DFT results

CsRbCaFI3 [Imm2] by GGA-PBEsol → hole effective mass m$_h$* harmonically averaged over directions 0.958 m0